formula; symmetry; case; method; density of states within about 0.2 eV of the Fermi level [states/eV per atom]
Sc4RhGa3; -; (110) film, about 9 Å thick, with Al for the outermost Ga; DFT (PBEsol); 0.686
tetragonal Hf2MnIn; No. 123; (110) face, film thickness 6.6 Å; DFT (PBEsol); 1.053